{"compound": "Cu₃O₅Zn₂", "space_group": "R-3m", "method": "DFT-r2SCAN", "remark": "doubtful: it includes the strain energy of another functional's geometry", "formation enthalpy [eV/atom]": -0.92}